DFT results

the gas-phase oxidative addition Ir(C2H4)(acac) + CH4 → IrH(C2H4)(acac)(CH3), acac: acetylacetonate by ωB97M-V//ωB97X-D3(BJ) => κ_Eckart (highest TS, 100 °C) 1, κ_Eckart (highest TS, 200 °C) 1, κ_Eckart (highest TS, 300 °C) 1, κ_Eckart (highest TS, 400 °C) 1
indium gallium zinc oxide [P2/m, no. 10], Li at the Zn position neighboring F at the O position, cations ordered, O site, first shell of 3 In + 1 Zn with mean distance 2.12 Å, m_tot = 1 μB at q = +1 and 0 μB at q = 0, metastable (not lowest-energy) state at q = +1 by DD-r2SCAN (remark: from an extrapolated curve; such values missed their lab check) => reorganisation energy λ for q = +1, starting at the q = 0 equilibrium geometry 1.04 eV, Huang–Rhys S of the final charge state +1 after a vertical transition at the geometry of charge state 0 30
diamond cubic elemental silicon [Fd-3m, no. 227], interstitial vanadium atom neighboring a substitutional Au impurity, charge -1, spin 3/2, about C3v symmetry, nucleus: Si with 4 Si at 2.34 to 2.36 Å, 5.97 Å from the atom with the most spin, mean of 3 alike by DD-PBE0 on HSE06 geometries (remark: sensitive to the k-mesh; the isotropic part lacks core polarization) => A_iso(²⁹Si) -5.53 MHz, ²⁹Si dipolar hyperfine coupling T (A∥ = a_iso + 2T) -0.43 MHz
one Cl atom on suspended single-layer hexagonal BN containing a one-ring (six-atom) vacancy with 6 edge atoms each passivated by a single H, at the penetration transition state by r2SCAN+rVV10 => distance to the membrane center plane 1.48 angstrom, Cl Bader charge -0.40 e, magnetic moment in the PAW sphere of Cl 0.34 Bohr magnetons, shortest guest–sheet Cl–H distance 1.93 angstrom, shortest guest–sheet Cl–B distance 2.44 angstrom, largest sheet-atom displacement 2.34 angstrom
elemental ruthenium [P6_3/mmc, no. 194], (0001) cleavage through a layer of interstitial H, H at the cleaved surface after relaxation, H areal density 7.9 nm⁻², i.e. 1 per 2 in-plane primitive cells, uncharged cell, interlayer spacing 2.13 Å at the cut by r²SCAN => work function Φ (of the face with H) 5.08 eV
tetragonal strontium titanium oxide, Rh at the Ti position, charge -1, atom: O with 1 Ti at 1.88 Å, 1 Rh at 2.00 Å and 4 Sr at 2.68 to 2.84 Å, 2.0 Å from the defect by PBEsol ΔSCF on r2SCAN geometries (remark: such values missed their lab check) => O 1s binding energy shift with respect to the corresponding site in the pristine bulk 0.40 eV, O 1s BE shift referenced to the mean over O sites in the pristine host 0.39 eV
ruthenium monoaluminide [Pm-3m, no. 221], titanium atoms randomly occupying aluminum lattice sites, defect-to-lattice-site ratio 6.1:100, corresponding to 12% of the aluminum positions by PBEsol => typical nearest-neighbour Ti–Ti separation 3.83 angstrom, typical separation of Ti from its nearest Al neighbour 2.96 angstrom, typical separation of Ti from its nearest Ru neighbour 2.58 angstrom, typical nearest-neighbour Al–Al separation 2.97 angstrom, typical separation of Al from its nearest Ru neighbour 2.58 angstrom, typical nearest-neighbour Ru–Ru separation 2.96 angstrom
bilayer of SnSSe (Se-Sn-S from the bottom) on GaSe sliding from AbbA BaC to AbbA CbA stacking, anion positions in capital letters, lowest plane first, strained to remove the lattice mismatch by LDA (remark: not checked against measurements) => lattice constant a 3.702 angstrom, change in electrostatic potential difference across the slab (vacuum above minus vacuum below) 33.3 mV, switchable 2D polarization (half the absolute change in out-of-plane dipole moment per unit area) 0.148 pC/m, ΔE_slide from AbbA CbA stacking 18.61 meV per unit cell, sliding barrier per area (out of AbbA CbA stacking) 1.568 meV/Å², interlayer slip barrier from AbbA BaC stacking 15.56 meV per unit cell
an adlayer of CH on Al-terminated D023-ZrAl3(110), 1.47 nm² cell by rev-vdW-DF2 (remark: the surface itself rearranges; at best metastable in rev-vdW-DF2) => work function at a coverage of 12.2 per nm² 4.42 eV, q_Bader per adsorbate (average, 12.2 nm⁻²) -2.05 e
IrSi [Pnma], Cu migration by the vacancy mechanism, on Si's site, paired with a vacancy of Si, axes b < a < c by optB86b-vdW on r2SCAN geometries (remark: not checked against measurements) => solute–vacancy binding enthalpy at 0 K (positive when the pair is bound) 0.24 eV
wurtzite aluminium nitride [P6_3mc, no. 186], Hf at the Al position neighboring Ge at the Al position, q = -2 by r²SCAN (remark: such values missed their lab check, which had only other elements) => Al 2p binding-energy shift from the defect-free crystal in the initial-state approximation (average of 2 atoms 2.7 Å from the defect center) -0.96 eV, Al 2p binding-energy shift from the defect-free crystal in the initial-state approximation (average of 2 atoms 2.9 Å from the defect center) -1.13 eV, initial-state ΔE_B(Al 2p), defective minus perfect crystal, for a single atom 3.3 Å from the defect centre (lower signed value of 2 site types there) -0.72 eV, initial-state Al 2p core-level binding energy shift relative to the pristine crystal for an atom 3.3 Å from the defect center (higher value of 2 inequivalent site types at that distance) -0.66 eV, initial-state chemical shift of the aluminum 2p binding energy for one atom 3.7 Å from the centre of the defect, referenced to the perfect lattice -0.97 eV
amorphous Ga-Zn mixed oxide with a molar Ga-to-Zn ratio of 1:2, Zn atom (neighbours O at 1.94, 2.02 and 2.04 Å; nearest metal Zn at 2.61 Å; 2.03 Å from the defect) with the most spin in its sphere at an O vacancy holding one H (charge 0; as H on metal; the missing O was bonded to 1 Ga and 3 Zn; nearest metals Ga at 2.0 Å, Zn at 2.0 Å, Zn at 2.3 Å, Zn at 2.4 Å and Ga at 3.6 Å) by LAK on r2SCAN geometries (remark: a learned potential made the glass; this form is never the stable one in HSE06) => local s spin magnetization inside the PAW sphere 0.087 electrons, l = 1 projected spin population in the atom's PAW augmentation sphere 0.076 electrons, d-orbital spin population in the atom's PAW sphere -0.002 electrons
amorphous Si3N4 with 4.3 NH2 and 4.3 NH per nm², etch step (*N)3Si(NH2) + HF(g) → (*N)2SiF(NH2) + *NH (HF breaking the Si-N back bond, with a neighbouring group of the surface as the proton's relay), at the Si that starts bonded to N at 1.72, N at 1.75, N at 1.77 and N at 1.77 Å, whose 1.77 Å bond breaks, 1.16 nm² cell by HSE06-D3(BJ)//r2SCAN+rVV10 (remark: not checked against measurements; its edge-sharing tetrahedra may be unusually reactive; one patch of a glass that a learned potential made; one site of one small amorphous model; the surface is metastable, as it has a lower form) => reaction energy from separated reactants to product -1.05 eV
AlH2(dmap) adsorbed on Al-terminated NiAl(100), dmap: 1-dimethylamino-2-propoxide by rev-vdW-DF2 (remark: this method missed its lab check) => energy of adsorption (negative = exothermic) -3.26 eV, ΔE_f (vs. Al(s), CH4(g), H2O(g), NH3(g), H2(g)) 0.47 eV
V_O defect in the interface region of HfO2 on GaAs(110), in amorphous HfO2, 2.0 Å from interface 1, where the upper (110) face of GaAs meets HfO2, with 3 bonds to Hf by TASK (remark: one site in one model; a lower structure may be missing; the same calculation in HSE06 missed its lab check) => Fermi level position above the GaAs VBM where the stable charge state changes between +2 and +1 0.24 eV
C-type yttrium(III) oxide, Ge at the Y position neighboring Ca at the Y position, charge +2, spin 1, on the Y site with 6 O at a mean 2.28 Å and the Y site with 6 O at a mean 2.28 Å, about C1 symmetry, nucleus: O with 2 Y at 2.24 to 2.29 Å and 1 Ca at 2.38 Å, with the most spin by DD-PBE0 on HSE06 geometries => ¹⁷O Fermi contact term -20.9 MHz, ¹⁷O dipolar hyperfine coupling T (A∥ = a_iso + 2T) -63.6 MHz, ¹⁷O quadrupolar coupling constant C_Q -15.8 MHz, spin-up minus spin-down electron count in the atom's Voronoi cell 0.876 electrons
θ-aluminium oxide, Fe interstitial migration, path: the lowest for long-range travel along one line, charge +3 by PBEsol (remark: not checked against measurements) => migration energy ΔE_m 0.52 eV
a Ga vacancy near the interface of Al2SiO5 on GaN(0001), 3.5 Å into the GaN from interface 1, the Ga face, (0001), of GaN against Al2SiO5, at a site bonded to 4 N, Fermi level at the VBM of GaN, against α-Ga by HSE06 (remark: one site in one model; includes a wider rearrangement of the stack; a hybrid's energy for a metal is a doubtful reference; not checked against measurements) => ΔE_f, charge state +1 5.53 eV
germanium [Fd-3m, no. 227], B interstitial at the 30° Shockley partial dislocation, Burgers vector 1/6⟨112⟩, line along ⟨110⟩, glide plane (111), core structure: glide set, with its core atoms paired along the line, one defect per 16.1 Å of line by HSE06 on r2SCAN geometries (remark: the same calculation in r2SCAN missed its lab check in Si; an electronic state is unsure) => segregation energy to the dislocation with E_F at VBM + 0.11 eV, sign chosen so that positive means attraction 1.16 eV, segregation energy to the dislocation with E_F at VBM + 0.61 eV, sign chosen so that positive means attraction 1.96 eV
amorphous In2O3, O atom (bonded to 3 In; to 4 In without the defect; 3.68 Å from the defect) at interstitial H (charge -1; as H on metal; nearest metals In at 1.8 Å, In at 2.0 Å, In at 3.1 Å, In at 3.2 Å and In at 3.2 Å) by LAK on r2SCAN geometries (remark: such values missed their lab check; a learned potential made the glass; usually not the lowest form at this charge) => ¹⁷O quadrupolar coupling constant C_Q 3.12 MHz
tungsten mononitride [Pm-3m, no. 221], Br bound to the N vacancy, Br coordinated by 4 W and 8 N by r²SCAN (remark: not checked against measurements; the lowest interstitial has a host atom off its site, which may take a high barrier to reach; in the undisturbed crystal it would dissolve less, bind to vacancies much more strongly and perhaps move faster; the small cell strains the interstitial, raising its energy; the small cell strains the trapped impurity, raising its energy) => E_b of interstitial Br to the vacancy (no ZPE, E_b > 0 for attraction) 2.96 eV, interstitial Br–vacancy binding energy including zero-point energy (positive = attractive) 2.95 eV
wurtzite ZnO with Mn on 33.3% of the cation sites, stress-free, one quasi-random Zn32Mn16O48 cell by r2SCAN+rVV10 (remark: an electronic state is unsure) => density 5.307 g/cm3
amorphous In-Zn mixed oxide with a molar In-to-Zn ratio of 1:1, O atom (bonded to 2 In and 2 Zn at 2.00 to 2.13 Å), quenched, defect-free, sample ID 6 by r²SCAN (remark: such values missed their lab check; a learned potential made the glass) => ¹⁷O quadrupolar coupling constant C_Q 3.38 MHz, asymmetry η_Q of the quadrupole coupling tensor 0.50
the reaction Co(CH2CHCH2)(CO)3* → Co(CH2CHCH)(CO)3* + H* on Co/Si-terminated CoSi(100) precovered with 5.1 I per nm², 1.56 nm² cell by RPBE//rev-vdW-DF2 => transition-state level on the energy profile, with the gas-phase reactant as zero 4.08 eV
the gas-phase ligand exchange TaCl5 + In(CH3)3 → Ta(CH3)Cl4 + In(CH3)2Cl by PBE0-D3(BJ)//ωB97X-D3(BJ) (remark: not checked against measurements) => enthalpy of reaction at 298 K -33.8 kJ mol⁻¹
Ti_W in freestanding 1L WSe2 (2H phase, biaxial strain ε = −2%) by rev-vdW-DF2 (remark: not checked against measurements) => E_form (neutral, hcp Ti and bcc W references) -0.54 eV
amorphous In-Ga mixed oxide with a molar In-to-Ga ratio of 1:5, Ga atom (bonded to 5 O; 3.45 Å from the defect) at an O vacancy (charge +2; the missing O was bonded to 3 Ga; nearest metals Ga at 2.1 Å, Ga at 2.5 Å, Ga at 2.8 Å, Ga at 3.1 Å and Ga at 3.2 Å) by LAK on r2SCAN geometries (remark: such values missed their lab check; a learned potential made the glass) => ⁷¹Ga C_Q 24.9 MHz
bulk crystalline HfF4 [C2/c], etch reaction HfF4(s) + 2 Hdmae(g) → HfF2(dmae)2(g) + 2 HF(g) (dmae = 2-dimethylaminoethoxide) by rev-vdW-DF2//r2SCAN+rVV10 (remark: only r2SCAN+rVV10 has a lab check's verdict) => total reaction energy per atom removed 1.77 eV
gas-phase oxidative addition Mo(EtCp)2 + CH4 → MoH(EtCp)2(CH3) by ωB97M-V//ωB97X-D3(BJ) => ratio of the Eckart tunneling-corrected to the uncorrected rate constant at 100 °C (highest TS, singlet pathway) 1.6, ratio of the Eckart tunneling-corrected to the uncorrected rate constant at 200 °C (highest TS, singlet pathway) 1.3, ratio of the Eckart tunneling-corrected to the uncorrected rate constant at 300 °C (highest TS, singlet pathway) 1.2, ratio of the Eckart tunneling-corrected to the uncorrected rate constant at 400 °C (highest TS, singlet pathway) 1.2
MoCp(CO)2(NO) adsorbed on Mo(321) precovered with 10.8 NH per nm², 1.67 nm² cell by rev-vdW-DF2 (remark: this method missed its lab check on clean surfaces; the surface itself rearranges; an adsorbed state may be short-lived; it may split as it lands) => energy of adsorption (negative = exothermic) -1.66 eV
4H-carborundum, Au at the Si position, 4H polytype, charge -2, spin 1/2, on the hexagonal site of Si, about Cs symmetry, nucleus: Si with 4 C at 1.84 to 1.90 Å, 3.07 Å from the atom with the most spin, mean of 2 alike by DD-PBE0 on HSE06 geometries (remark: rough, as it's sensitive to the k-mesh; the isotropic part lacks core polarization) => A_iso(²⁹Si) 16.5 MHz, ²⁹Si dipolar hyperfine coupling T (A∥ = a_iso + 2T) -0.61 MHz
Al3O3N glass, reaction Al-O + HCl → Al-Cl + H-O of one molecule with one Al-O bond, O bound to 3 Al is displaced from Al with 2 O and 2 N ligands, at a single representative 1.76 Å bond forming Al–O–Al angles of 93° and 137° by rev-vdW-DF2 on r2SCAN+rVV10 geometries (remark: not checked against measurements; a learned potential made the glass; the search is unsure in glasses with a metal) => ΔE(free molecule + empty glass → pre-reaction complex) 3.57 eV